Calculations on BaCl2 (P-62m) with DFT-r2SCAN yield a magnetization M of 0.00 Bohr magnetons per atom.
With DFT-PBEsol, we obtain for YTcSi (P4/nmm) a magnetization M of 0.00 Bohr magnetons per atom.
Calculations on orthorhombic Sn5Sc6 (No. 72) with DFT-r2SCAN yield a magnetization M of 0.00 Bohr magnetons per atom.
Calculations on tetragonal InAg2Ti2 (No. 139) with DFT-r2SCAN yield a magnetization M of 0.00 Bohr magnetons per atom.
With r2SCAN+rVV10, we obtain for Cs2CaSiTe4 (Fddd) a magnetization M of 0.00 Bohr magnetons per atom.
With DFT-r2SCAN, we obtain for cubic RhNaH3 (No. 221) a magnetization M of 0.00 Bohr magnetons per atom.
With r2SCAN+rVV10, we obtain for tetragonal InMg (No. 123) a magnetization M of 0.00 Bohr magnetons per atom.
Calculations on LiAcSb2S (P4/nmm) with r2SCAN+rVV10 yield a magnetization M of 0.00 Bohr magnetons per atom.
With DFT-r2SCAN, we obtain for tetragonal Be2YbSi2 (No. 139) a magnetization M of 0.00 Bohr magnetons per atom.
With HSE06+D3, we obtain for hexagonal KLi2CO3F (No. 182) a magnetization M of 0.00 Bohr magnetons per atom.
Calculations on tetragonal Cu4KSe3 (No. 123) with DFT-r2SCAN yield a magnetization M of 0.00 Bohr magnetons per atom.
With DFT-r2SCAN, we obtain for orthorhombic CuLa2RbTeS3 (No. 63) a magnetization M of 0.00 Bohr magnetons per atom.
Calculations on tetragonal TcLiAs (No. 129) with DFT-r2SCAN (remark: the magnetic order is undecided) yield a magnetization M of 0.24 Bohr magnetons per atom.
Calculations on hexagonal SnCs2Ge3O9 (No. 176) with r2SCAN+rVV10 yield a magnetization M of 0.00 Bohr magnetons per atom.
With DFT-r2SCAN, we obtain for Tl4Al3Ge3O12Cl (P-43n) a magnetization M of 0.00 Bohr magnetons per atom.
Calculations on LiGaH4 (P2/c) with r2SCAN+rVV10 yield a magnetization M of 0.00 Bohr magnetons per atom.